Calculations on Zr3InS (Cmcm) with r2SCAN yield a mean Bader basin volume (Zr) of 18.3 Å³, a mean Bader basin volume (In) of 29.9 Å³ and a mean Bader basin volume (S) of 21.0 Å³.
Calculations on C5H6O4S3 (C2/c) with r2SCAN+rVV10 yield a mean Bader basin volume (C) of 7.5 Å³, a mean Bader basin volume (H) of 4.2 Å³, a mean Bader basin volume (O) of 16.5 Å³ and a mean Bader basin volume (S) of 24.4 Å³.
Calculations on KInCl4 (Pnna) with r2SCAN+rVV10 yield a mean Bader basin volume (K) of 20.8 Å³, a mean Bader basin volume (In) of 16.8 Å³ and a mean Bader basin volume (Cl) of 34.6 Å³.
With r2SCAN, we obtain for TiNbGe2As2 (P4mm) a mean Bader basin volume (Ti) of 10.2 Å³, a mean Bader basin volume (Nb) of 14.0 Å³, a mean Bader basin volume (Ge) of 17.2 Å³ and a mean Bader basin volume (As) of 21.0 Å³.
Calculations on Zr4TiBi (C2/c) with r2SCAN yield a mean Bader basin volume (Zr) of 21.7 Å³, a mean Bader basin volume (Ti) of 18.9 Å³ and a mean Bader basin volume (Bi) of 32.9 Å³.
With r2SCAN+rVV10, we obtain for C26H18Cl6FeN10S2 (P-1) a mean Bader basin volume (Fe) of 8.1 Å³, a mean Bader basin volume (C) of 9.9 Å³, a mean Bader basin volume (N) of 12.5 Å³, a mean Bader basin volume (H) of 5.9 Å³, a mean Bader basin volume (S) of 32.1 Å³ and a mean Bader basin volume (Cl) of 28.9 Å³.
Calculations on BaMn2Fe4O11 (Cc) with r2SCAN+U yield a mean Bader basin volume (Ba) of 21.0 Å³, a mean Bader basin volume (Mn) of 6.7 Å³, a mean Bader basin volume (Fe) of 8.0 Å³ and a mean Bader basin volume (O) of 11.8 Å³.
With r2SCAN+rVV10, we obtain for NbAt4 (C2/m) a mean Bader basin volume (Nb) of 16.4 Å³ and a mean Bader basin volume (At) of 44.5 Å³.